Simulation summary

crystal, symmetry, system, theory, remark, result
organosilicate glass (SiCOH) with two methyl groups to three Si (modelled as Si27C18O45H54), -, "reaction Si-O + H2 → Si-H + H-O of one molecule with one Si-O bond, at one 1.64 Å bond picked for a low transition state, with the attacked Si bonded to 3 O and 1 C, and the leaving O to 2 Si at an angle of 127° to the bond, at the transition state", r2SCAN+rVV10, the glass is a bond-switching model, imaginary wavenumber with the rest of the glass held still 894 cm-1; distance from the attacked Si to the leaving O 1.87 Å; distance from the attacked Si to the molecule's attacking H 1.70 Å; distance from the molecule's attacking H to the transferred H 1.21 Å; distance from the leaving O to the transferred H 1.09 Å
"Be–Co pair (neutral atoms, isolated)", -, "lowest-energy state found, with respect to the isolated atoms", scalar-relativistic r2SCAN, not checked against measurements, interaction energy (0.35 Å apart) 623.3 eV; interaction energy (0.4 Å apart) 441.1 eV; interaction energy (0.45 Å apart) 322.1 eV; interaction energy (0.5 Å apart) 239.5 eV
a-InGaZnO4 at a low density of 5.53 g/cm³, -, "O atom (of a hydroxyl; neighbours In at 2.09 Å (which has 5 O), In at 2.14 Å (6 O), In at 2.52 Å (7 O); H at 0.996 Å; 1.0 Å from the defect) at interstitial H (charge +1; as a hydroxyl; nearest metals Zn at 2.5 Å, In at 2.6 Å, In at 2.6 Å, In at 2.7 Å and Ga at 2.9 Å)", r2SCAN meta-GGA, such values missed their lab check; a learned potential made the glass, quadrupole coupling C_Q of ¹⁷O -4.06 MHz; field-gradient asymmetry η 0.86
"Si(111), with one H on each top Si atom", -, "etch step (*Si)GeH2Cl + HF(g) → *SiH + GeH2ClF(g) (HF breaking the last Ge-Si back bond), 1.15 nm² cell", r2SCAN+rVV10, "its k-points omit Γ, so the gap may be too wide", "lowest unoccupied level of the slab (after the step, with any gaseous product gone, relative to vacuum) -3.62 eV"
Mg/Ge co-substituted wurtzite GaN with cation-site fractions of 12.5% Mg and 12.5% Ge, -, "zero stress, one Ga36Mg6Ge6N48 special quasirandom structure (SQS)", DFT-LDA, not checked against measurements, static permittivity perpendicular to c (at fixed strain) 9.90; static permittivity along c (at fixed strain) 10.93
CH3CH(CH3)NC(CH3)NC(CH3)CH3 on the mixed aluminum/nickel-terminated NiAl (110) surface, -, -, optB88-vdW//rev-vdW-DF2, the same calculation in rev-vdW-DF2 missed its lab check on binding energies, harmonic free energy of adsorption at 10 Pa (200 °C) -0.10 eV; harmonic free energy of adsorption at 10 Pa (300 °C) 0.24 eV; harmonic free energy of adsorption at 10 Pa (400 °C) 0.58 eV
Ge, "Fd-3m, no. 227", "intrinsic stacking fault (ISF) on (111), normal strain of +3% across the plane (positive = tensile), σ⊥ held at the resulting value and its work included, one per 47 Å in a periodic cell", HSE06 on r2SCAN geometries, not checked against measurements; the cell has little or no gap, calculated band gap without the fault 0.329 eV
TaSi2, "P6_222, no. 180", interstitial Ta (Ta(i)), r2SCAN meta-GGA, this method missed its lab check on diffusion in compounds; a lower path may exist, "migration barrier (in the basal plane) 0.98 eV; activation energy of diffusion, formation plus migration (in the basal plane, stoichiometric crystal at 300 °C) 7.92 eV; migration barrier (along c) 0.91 eV; activation energy of diffusion, formation plus migration (along c, stoichiometric crystal at 300 °C) 7.84 eV"
the gas-phase dissociative ionization e⁻ + TaCl4(OSiH3) → TaCl4⁺ + SiH3O + 2 e⁻, -, -, ωB97M-V//ωB97X-D3(BJ), not checked against measurements, thermochemical threshold energy at 0 K 11.88 eV
gaseous Fe(CO)⁺, -, "quartet, cation of: carbonyliron", ωB97X-D3(BJ), -, zero-point energy 0.201 eV
gaseous Ti(NH2)3⁻, -, "singlet, anion of: triamidotitanium", ωB97X-D3(BJ), a ground state's spin is unsure; more diffuse functions might bind the anion more; the ion is at best metastable, shortest Ti-N distance (center to ligand) 1.988 Å; longest Ti-N distance (center to ligand) 1.994 Å; smallest N-Ti-N angle 118 degrees; largest N-Ti-N angle 124 degrees
elementary step CH3C* + * → CH2C* + H* on Ir(211), -, -, harmonic transition-state theory on rev-vdW-DF2, this method missed its lab check on barriers, "log10 of the forward rate constant in s⁻¹ (200 °C) 7.3; log10 of the forward rate constant in s⁻¹ (300 °C) 8.2; log10 of the forward rate constant in s⁻¹ (400 °C) 8.9; log10 of the backward rate constant in s⁻¹ (300 °C, per site at unit coverages) 6.3"
a-InGaZnO (In:Ga:Zn = 4:1:1), -, "Zn atom (bonded to 4 O; 2.43 Å from the defect) at interstitial H (charge +1; as a hydroxyl; nearest metals Zn at 2.4 Å, In at 2.5 Å, In at 2.6 Å, In at 2.7 Å and In at 2.7 Å)", HSE06 on r2SCAN geometries, such values missed their lab check; a learned potential made the glass, quadrupole coupling C_Q of ⁶⁷Zn -18.3 MHz
clean (100) surface of TiN, -, "reaction [C4H9S]* + Ru(EtCp)(dmpd) → dmpd* + [C4H9S]Ru(EtCp) (Ru(EtCp)(dmpd) = (2,4-dimethylpentadienyl)(ethylcyclopentadienyl)ruthenium) at a full inhibitor layer of butanethiol (bound by BuSH → C4H9S* + ½ H2; 5.6 per nm²), less one molecule per cell,, 1.78 nm² surface unit cell, gas-phase pressure of 10 Pa", transition-state theory on r2SCAN+rVV10, "not checked against measurements; from a constrained structure, not a true saddle; its electronic state is in doubt; the final products' energy is unknown; the reference layer relaxed to a lower form; with estimated vibrations", "log10 of the net rate per site in s⁻¹, ignoring competing reactions (150 °C) -63.6; log10 of the net rate per site in s⁻¹, ignoring competing reactions (250 °C) -51.8; log10 of the net rate per site in s⁻¹, ignoring competing reactions (350 °C) -43.7"
gaseous Al(iPr)Cl2, -, name: dichloro(isopropyl)aluminium, binary-encounter-Bethe (BEB) theory on Hartree-Fock orbitals with an ωB97M-V threshold, not checked against measurements, peak total electron-impact ionization cross section 16.7 Å²; electron energy at the peak of the ionization cross section 71 eV
CoSi2, "Fm-3m, no. 225", "isolated 3.07 nm thick (111) slab, atomic layers: 30, termination: Si on Co (both surfaces), as-cut outer layer spacing: 0.77 Å, adsorbate: N (ordered, top surface), coverage: 8.2 atoms/nm², temperature: 300 K, current direction: [10-1]", PBEsol on rescaled r2SCAN geometries, not checked against measurements, ballistic conductance per width 27.6 G₀/nm; ballistic conductance per cross-sectional area 0.698 ×10¹⁵ S/m²; ratio to the bulk's ballistic conductance per area 0.868; ratio to the bulk's conductivity (at the same constant relaxation time) 0.659; ratio to the clean film's ballistic conductance (along the same crystal direction) 0.922
bare Cu(111), -, "C atom (bonded to H, 2 C and Ru; one of 4 alike) of intact adsorbed tricarbonyl(1,3-cyclohexadiene)ruthenium, coverage 1.14 per nm²", r2SCAN ΔSCF on r2SCAN+rVV10 geometries, "not checked against measurements; at best metastable, as a reacted form is lower", "initial-state part of the C 1s shift (relative to C bonded to H, 2 C and Ru in gaseous Ru(chd)(CO)3, 1.43, 1.51 and 2.22 Å from its heavy neighbours, after adding the adsorbate-free surface's work function) 1.35 eV"
perovskite-phase SrTiO3 with Ca occupying 4 of the Sr sites in 8 formula units, -, "one quasi-random cell, (001) film at +2% biaxial strain, space group Pm, pseudocubic axes a ≤ b, single domain at 0 K and fixed strain", DFT (PBEsol), "the same calculation in r2SCAN+rVV10 missed its lab check; the perovskite cell's tilts and polarity may come from its cation order; for one orientation of the dopants; the cell is polar, so this may be a frozen ferroelectric's response; omits the quantum motion that keeps real SrTiO3 non-polar", permittivity between fields of ±1 MV/cm (normal to the film) 64.1; polarization induced by 1 MV/cm (normal to the film) 5.58 μC/cm²; energy density stored at 1 MV/cm (normal to the film) 2.79 J/cm³
polar orthorhombic (Pca21) Hf0.5Zr0.5O2 with Sr on 6.25% of the cation sites and compensating vacancies on 3.12% of the O sites, -, "film orientation (111), 0% biaxial strain, Hf15Zr15Sr2O62 simulation cell, one quasi-random structure", DFT (PBEsol), not checked against measurements, mean static permittivity (at fixed strain) 24.5; static permittivity normal to the film (at fixed strain) 25.4; mean optical permittivity 5.19; static permittivity along the long axis a (at fixed strain) 22.0; static permittivity along b (at fixed strain) 25.2; static permittivity along the polar axis c (at fixed strain) 26.3
gaseous BHI2, -, name: diiodoborane, ωB97M-V//ωB97X-D3(BJ), -, change in the cation's energy on relaxing from the neutral's geometry (the cation is rearranged) -0.30 eV; change in the anion's energy on relaxing from the neutral's geometry -0.25 eV
4H-SiC, -, "C–B complex (C(i)–B(C)), 4H polytype, -1 charge state, C site with 4 Si neighbors at 1.89 Å", r2SCAN meta-GGA, such values missed their lab check, initial-state C 1s binding-energy shift from the perfect crystal (one atom 3.3 Å from the defect's centre) -0.43 eV; initial-state C 1s binding-energy shift from the perfect crystal (mean over 2 atoms 3.5 Å from the defect's centre) -0.30 eV; initial-state C 1s binding-energy shift from the perfect crystal (one atom 4.6 Å from the defect's centre) -0.60 eV
a-InGaZnO (In:Ga:Zn = 2:1:1), -, "O atom (bonded to 1 In and 2 Ga at 1.89 to 2.09 Å), defect-free, melt-quenched sample 3", HSE06 on r2SCAN geometries, such values missed their lab check; a learned potential made the glass, quadrupole coupling C_Q of ¹⁷O 4.55 MHz
"O-deficient, Sc-doped monoclinic Hf0.5Zr0.5O2 (P21/c), 18.8% of cation sites holding Sc and 4.69% of O sites empty for charge neutrality", -, "zero stress, one Hf13Zr13Sc6O61 special quasirandom structure (SQS)", r2SCAN+rVV10, -, mean static permittivity (at fixed strain) 17.6; lowest principal static permittivity (at fixed strain) 15.6; middle principal static permittivity (at fixed strain) 18.1; highest principal static permittivity (at fixed strain) 19.2
freestanding polar orthorhombic (Pmn2_1) HfO2 (011) slab with 5 cation layers, -, "indexed on a 3.4 × 5.1 × 3.8 Å cell, with 4 H2O taken up on each face per 43 Å² cell, faces named by its polarization as cut", LDA on r2SCAN+rVV10 geometries, not checked against measurements, energy of the crystal that it was cut from relative to the bulk monoclinic (P21/c) phase 101.0 meV per cation
B4C, "Cm, no. 8", H in an interstitial position (H(i)), r2SCAN with HSE06 band edges, a lower state may be missing; the host's gap may be too narrow, transition level above valence band (+1/-1) 2.34 eV; transition level below conduction band (+1/-1) 1.46 eV
protolysis reaction TaCl5(g) + (CH3)2NNH2(g) → Ta(CH3N(CH3)NH)Cl4(g) + HCl(g), -, -, transition-state theory with Eckart tunneling on ωB97M-V//ωB97X-D3(BJ), this method missed its lab check on rates, "log10 of the rate constant in cm³ molecule⁻¹ s⁻¹ (100 °C, high-pressure limit) -14.9; log10 of the rate constant in cm³ molecule⁻¹ s⁻¹ (200 °C, high-pressure limit) -15.0; log10 of the rate constant in cm³ molecule⁻¹ s⁻¹ (300 °C, high-pressure limit) -15.0; log10 of the rate constant in cm³ molecule⁻¹ s⁻¹ (400 °C, high-pressure limit) -14.9"
ZrF4(100) in the β phase, -, "ligand transfer F* + AlH(CH3)2 → H* + AlF(CH3)2, which hands H to a top Zr atom (originally bonded to 6 F), in-plane supercell area: 1.54 nm2", transition-state theory on RPBE//r2SCAN+rVV10, r2SCAN+rVV10 missed its lab check on barriers; a higher saddle may lie on the way; a lower path may exist; the products lie above the transition state, "log10 of the rate constant of crossing the barrier in s⁻¹ (from the adsorbed state, 150 °C) 5.9; log10 of the rate constant of crossing the barrier in s⁻¹ (from the adsorbed state, 250 °C) 7.1; log10 of the rate constant of crossing the barrier in s⁻¹ (from the adsorbed state, 350 °C) 8.0"
Ga–P bond cleavage in Ga(OH)2(H2O)-PH2 (GaP cluster model) by acetic acid in aqueous solution, -, "3 added explicit waters, c(etchant) = 1 mol/L, via initial addition of the new group to the metal", ωB97M-V/SMD//B3LYP-D4, "this method missed its lab check; the change with temperature is unreliable; the metal has fewer neighbors than in many solids, so may react far more easily than its film; the metal may hold too few waters; ωB97M-V's barriers on metals are below measured ones", "Gibbs energy barrier at 80 °C (largest rise from the reactants or any minimum reached first) 74.6 kJ/mol; log10 of the Eyring rate per bond in s⁻¹ (80 °C, 1 mol/L of etchant) 1.8"
InAl7N8, "Cm, no. 8", "Ni atom occupying an Al lattice site (Ni(Al)), ordered alloy, Wyckoff position 2a, coordinated by 4 N at an average distance of 1.91 Å", DD-RSH-CAM, less sure for a partly filled d or f shell; this method missed its lab check, transition level above valence band (+1/0) 0.42 eV; transition level below conduction band (+1/0) 4.81 eV; transition level above valence band (0/-1) 1.90 eV; transition level below conduction band (0/-1) 3.33 eV
"the aqueous cleavage of the Si-Si bond of SiH-Si at a corner of a ten-atom cage cut from silicon and capped with H, as on a (111) face (a cluster model of silicon) by F⁻", -, "3 further explicit waters, etchant at 1 mol/L, associative path", B3LYP-D4/C-PCM, this method missed its lab check, Gibbs energy rise at 25 °C (between the two points that set ωB97M-V's barrier) 130.2 kJ/mol
gaseous ZnH⁺, -, "singlet, cation of: zinc monohydride", ωB97X-D3(BJ), -, zero-point energy 0.121 eV; harmonic wavenumber 1956 cm-1
hydrogen interstitial (H_i) in amorphous Ga-Zn oxide with Ga:Zn = 1:2, -, "q = +1, H attached to an O that binds Zn at 2.01 Å, 2.04 Å and 2.05 Å, with the second-nearest O 2.42 Å from H", r2SCAN meta-GGA, a learned potential made the glass; this method's wavenumbers just missed their lab check, harmonic O-H stretch wavenumber 3706 cm-1; O-H bond length 0.969 Å; Bader charge of H 0.59 e